DFT results

compound; symmetry; lab value; functional; result
O'3-sodium nickelate; -; density = 4.72 g/cm³ (monoclinic low-temperature form); DFT-PBE; "D_calc 4.61 g cm⁻³; formation energy ΔE_cp relative to the most competing phases 17 meV atom⁻¹; cohesion energy 4.14 eV atom⁻¹"
Y2Mn3Co14; R-3m; -; DFT-r2SCAN; "D_calc 7.78 g cm⁻³; cohesion energy 4.47 eV atom⁻¹; N(E_F) 0.69 per eV per atom"
Na3CuF5; C2/c; -; DFT-r2SCAN; "D_calc 3.33 g cm⁻³; cohesion energy 3.80 eV atom⁻¹"
CrB2O4; P21/c; -; r²SCAN+U; "D_calc 3.32 g cm⁻³; formation energy ΔE_cp relative to the most competing phases 52 meV atom⁻¹"
GaAs (gallium(III) arsenide); -; density = 5.32 g/cm³ (cubic, 298 K), cohesive energy = 3.26 eV per atom (printed per chemical bond, four bonds per atom pair); DFT-r2SCAN; "D_calc 5.28 g cm⁻³; formation energy ΔE_cp relative to the most competing phases -454 meV atom⁻¹; cohesion energy 3.31 eV atom⁻¹"
LiMnF4; P1; -; r²SCAN+U; "D_calc 1.99 g cm⁻³; formation energy ΔE_cp relative to the most competing phases 93 meV atom⁻¹"
Ruddlesden–Popper Cs2SnI2Cl2; -; -; r²SCAN+rVV10; "D_calc 4.06 g cm⁻³; formation energy ΔE_cp relative to the most competing phases -8 meV atom⁻¹; cohesion energy 3.11 eV atom⁻¹"
Ca3Cu3ZnAl; Cmc21; -; DFT-r2SCAN; "D_calc 4.03 g cm⁻³; cohesion energy 3.05 eV atom⁻¹; N(E_F) 0.561 per eV per atom"
half-Heusler LiMgSb; F-43m; -; r²SCAN+rVV10; "D_calc 3.52 g cm⁻³; formation energy ΔE_cp relative to the most competing phases -87 meV atom⁻¹; cohesion energy 2.76 eV atom⁻¹"
Na2NiTiO4; Pmma; Na2NiTiO4 (NaFeO2 type, R-3m): density = 4.29 g/cm³ (X-ray density); r²SCAN+U; "D_calc 4.28 g cm⁻³; formation energy ΔE_cp relative to the most competing phases 15 meV atom⁻¹"
TaCoP; Pnma; -; DFT-r2SCAN; "D_calc 11.97 g cm⁻³; formation energy ΔE_cp relative to the most competing phases -69 meV atom⁻¹; cohesion energy 6.16 eV atom⁻¹; N(E_F) 0.43 per eV per atom"
NbNiB; P-62m; -; DFT-r2SCAN; "D_calc 8.18 g cm⁻³; cohesion energy 6.31 eV atom⁻¹; N(E_F) 0.31 per eV per atom"
Bi2InO4Cl; P4/mmm; -; DFT-r2SCAN; "D_calc 8.10 g cm⁻³; formation energy ΔE_cp relative to the most competing phases 1 meV atom⁻¹; cohesion energy 3.97 eV atom⁻¹"
MgMn3Sn2; P4mm; -; DFT-r2SCAN; "D_calc 5.85 g cm⁻³; formation energy ΔE_cp relative to the most competing phases 35 meV atom⁻¹; cohesion energy 3.06 eV atom⁻¹; N(E_F) 0.31 per eV per atom"
ThCuAsO; P4/nmm; -; DFT-r2SCAN; "D_calc 9.66 g cm⁻³; formation energy ΔE_cp relative to the most competing phases -61 meV atom⁻¹; cohesion energy 6.00 eV atom⁻¹; N(E_F) 0.03 per eV per atom"
Ag3Au5S4; P-1; -; r²SCAN+rVV10; "D_calc 8.99 g cm⁻³; cohesion energy 3.47 eV atom⁻¹"
Sr2Co2GaC; Immm; -; DFT-r2SCAN; "D_calc 5.20 g cm⁻³; formation energy ΔE_cp relative to the most competing phases 87 meV atom⁻¹; cohesion energy 4.04 eV atom⁻¹; N(E_F) 0.39 per eV per atom"
Cs2WBr6; P4/mmm; -; r²SCAN+rVV10; "D_calc 5.20 g cm⁻³; formation energy ΔE_cp relative to the most competing phases 153 meV atom⁻¹; cohesion energy 3.26 eV atom⁻¹; N(E_F) 0.27 per eV per atom"
Fe4Ni5Ge3; I-4m2; -; DFT-PBEsol; "D_calc 9.01 g cm⁻³; N(E_F) 0.91 per eV per atom"
ordered SmMg3.25Cd0.75Ni; Immm; -; DFT-r2SCAN; "D_calc 4.83 g cm⁻³; formation energy ΔE_cp relative to the most competing phases 37 meV atom⁻¹; N(E_F) 0.57 per eV per atom"
K2PdF6; P-3m1; -; DFT-r2SCAN; "D_calc 3.81 g cm⁻³; formation energy ΔE_cp relative to the most competing phases -116 meV atom⁻¹; cohesion energy 3.57 eV atom⁻¹"
FeVF6; R-3; -; DFT-r2SCAN; "D_calc 3.65 g cm⁻³; formation energy ΔE_cp relative to the most competing phases -5 meV atom⁻¹; cohesion energy 4.78 eV atom⁻¹"
Ag4GeO4 (silver orthogermanate); P42/nmc; -; DFT-r2SCAN; "D_calc 5.23 g cm⁻³; formation energy ΔE_cp relative to the most competing phases 101 meV atom⁻¹; cohesion energy 3.59 eV atom⁻¹"
NaVCl3; P312; -; r²SCAN+U; D_calc 2.66 g cm⁻³